the reaction CHCHCHCHC* → CHCHCH* + CHC* on Si-terminated PtSi(011) (axes b < a < c) was studied in rev-vdW-DF2, where its length of the breaking C-C bond at the TS equals 2.15 Å, its magnitude of the imaginary frequency at the transition state in the rigid-slab approximation equals 416 cm^-1, its q_Bader(ads) at the TS equals -2.15 e and its ΔE_ZPE‡ for the forward reaction equals -0.16 eV.
the product complex of the gas-phase abstraction Pt(CH3)2(cod) + OH → Pt(cyclo[CH2CH2CHCHCH2CHCHCH])(CH3)2 + H2O (doublet; cod: 1,5-cyclooctadiene) was studied in PBE0-D3(BJ)//ωB97X-D3(BJ) (remark: not checked against measurements), where its ΔH(298 K) relative to separated reactants equals -141.0 kJ/mol.
A C atom (in C2H8NSi; bonded to 3 H and N; one of 2 alike) of the adsorbed product of the step O-SiH(NMe2)2* → O-SiH2(NMe2)* + MeN=CH2 (earlier: SiH(NMe2)3 binds at O-H and loses NMe2 as HNMe2) on amorphous SiO2 with 4.1 OH per nm² (coverage 0.69 per nm²) was studied in HSE06 ΔSCF on r2SCAN+rVV10 geometries (remark: its lab check passed, but had no case like this; one small patch, and a learned potential made the glass; the surface is metastable, as it has a lower form; the product may have lower forms), where its carbon 1s ionisation energy referred to the adsorbate-free surface's vacuum level after calibration against a single measured line equals 291.42 eV.
Within transition-state theory on rev-vdW-DF2//r2SCAN+rVV10 (no better than guessing on published processes), the initial uptake of HfI4 after the inhibitor trimethoxy(propyl)silane (100 Pa; a layer with a one-molecule gap in each cell wherever it stays) on bare Cu(111) versus amorphous SiO2 with 4.1 OH per nm² (precursor at 10 Pa) (remark: this method missed its lab check on sticking probabilities; first steps on ideal surfaces, not a film's selectivity; one patch of a glass that a learned potential made; the reference surface relaxed to a lower form; the slab has a lower form; this approach missed its lab check on selectivity; uptake on Cu(111) may be too high) is found to have a log10 of the uptake selectivity for Cu(111) over SiO₂ (ratio of rates) at 150 °C of 0.0, a log10 of the uptake selectivity for Cu(111) over SiO₂ (ratio of rates) at 250 °C of 0.0 and a log10 of the uptake selectivity for Cu(111) over SiO₂ (ratio of rates) at 350 °C of -0.8.
Within r2SCAN+rVV10, the band of the Ge-H stretch of GeH3 bonded to Si (one mode per cell) at the reacting site after the step GeH4(g) → GeH3* + H* (at two bonded surface atoms (bare Si and bare Si)) on otherwise H-covered Si(110) (1.3 nm² cell) (remark: the product may have lower forms) is found to have a mean length of the bonds involved in the stretch of 1.524 Å and a k_∥ (Cartesian, interatomic, along the bond) of 16.1 eV/Å².
the H₃PO₄-assisted aqueous reaction Si(OSiH₃)(NH₂)₂-NHSiH₃ + H2O (Si–N cleavage, Si oxynitride cluster model) (3 additional explicit H₂O, etchant at 1 mol L⁻¹, associative reaction path) was studied in r2SCAN-D4/SMD//B3LYP-D4 (remark: this method missed its lab check), where its free energy of the seventh intermediate, an adduct, with respect to the isolated reactants at 25 °C equals -19.6 kJ/mol, its Gibbs energy of the eighth transition state relative to the separated reactants (Si-N breaks, 25 °C) equals 0.4 kJ/mol and its free energy of the product complex with respect to the isolated reactants at 25 °C equals -82.9 kJ/mol.
Br in place of one Si atom 4.2 Å below the Si-terminated MnP-type RhSi(011) surface (axes b < a < c) was studied in rev-vdW-DF2 (remark: this method missed its lab check on pure metals; a whole plane shifted sideways, so it may depend on the slab's size), where its Br-for-Si substitutional energy with μ(Br) = E(HBr, gas) − ½E(H₂, gas) and μ(Si) = E(solid Si) per atom equals 3.13 eV.
Within r2SCAN + T-matrix and Boltzmann transport, a Mg-on-Ga substitution in alpha-gallium(III) oxide (R3̄c, No. 167) (q = -1, defect density 1×10²⁰ cm⁻³, RTA at 300 K, without phonon-carrier scattering) (remark: this method missed its lab check on dopants that give free carriers; the defect's scattering is probably a little low) is found to have a phonon frequency f_50 at 50% of the accumulated κ_ph of 2.6 THz and a phonon mean free path (MFP) at which cumulative κ reaches 50% of the total of 70 nm.